We ran rev-vdW-DF2 on adsorbed Al(C<sub>2</sub>H<sub>5</sub>)<sub>3</sub>Cl on Al/Ir-terminated IrAl(110) (remark: a bond is so stretched that an adsorbate may be little more than its pieces; some starts fell apart, so it may be short-lived) and found that its nearest-neighbour Al_ads–Ir_surf distance is 2.54 Å, its shortest bond between an Al atom of the adsorbate and an Al atom of the surface is 2.89 Å, its nearest-neighbour C_ads–Ir_surf distance is 2.27 Å, its nearest-neighbour C_ads–Al_surf distance is 2.46 Å, its nearest-neighbour H_ads–Al_surf distance is 1.96 Å and its nearest-neighbour Cl_ads–Al_surf distance is 2.61 Å.
We ran r2SCAN on the Ir<sub>C</sub> defect in diamond (C) and found that its Bader charge of the Ir atom in charge state +1 is 0.66 e, its Bader charge of the Ir atom in charge state 0 is 0.57 e and its Bader charge of the Ir atom in charge state -1 is 0.51 e.
We ran TASK on H interstitial near the amorphous HfO<sub>2</sub>/amorphous InGaZnO<sub>4</sub> interface (on the a-InGaZnO<sub>4</sub> side, 1.0 Å from interface 2, bonds: 1 O at charge +1, 1 Hf and 2 Zn at charge -1) (remark: one site in one model; shallow levels aren't counted) and found that its Fermi-level-independent charge state in the band gap of amorphous InGaZnO<sub>4</sub> is 1 e.
When an O vacancy near the interface of amorphous HfO2 on amorphous In3GaZn2O8 (3.4 Å into the amorphous HfO2 from interface 1, at a site bonded to 3 Hf, Fermi level at the VBM of amorphous In3GaZn2O8, against O2 molecules) is calculated with HSE06 (remark: one site in one model; not checked against measurements), the defect formation energy E<sub>f</sub> for q = 0 is 6.02 eV.
We ran HSE06 on the Si<sub>i</sub> defect in alpha-quartz SiO<sub>2</sub> [P3<sub>2</sub>21] (charge +1, spin 1/2, about C1 symmetry, nucleus: Si with 3 O at 1.59 to 1.62 Å and 1 Si at 2.30 Å, 2.3 Å from the atom with the most spin) (remark: the state is in doubt; the isotropic part lacks core polarization) and found that its isotropic hyperfine constant a(²⁹Si) is -271 MHz and its b(²⁹Si) (A∥ = a + 2b) is -16.7 MHz.
When AlCl3 precursor or reactant on an unpassivated monoclinic ZrO2(001) surface (molecularly adsorbed at 0.93 per nm²) is calculated with HSE06-D3//r2SCAN+rVV10 (remark: not checked against measurements; counts from the monomer, though the vapour can be largely dimers; the surface is metastable, as it has a lower form; at best metastable, as a reacted form is lower in r2SCAN+rVV10), the binding energy to the surface (negative if bound) is -3.91 eV.
When wurtzite GaN with Mg on 25% of the cation sites and Nb on 12.5% of the cation sites (stress-free, one quasi-random Ga30Mg12Nb6N48 cell) is calculated with r2SCAN+rVV10 (remark: not checked against measurements), the static relative permittivity ε<sub>r</sub> normal to c at constant strain is 10.81 and the ε<sub>zz</sub> (static, z ∥ c) at constant strain is 12.78.
When Co(cyclo[CCHCHCHCH])(CO)2 adsorbed on Al/Co-terminated CoAl(110) is calculated with RPBE//rev-vdW-DF2 (remark: the same calculation in rev-vdW-DF2 missed its lab check), the E<sub>f</sub> (vs. Co(s), CH<sub>4</sub>(g), H<sub>2</sub>O(g), H<sub>2</sub>(g)) is 9.72 eV.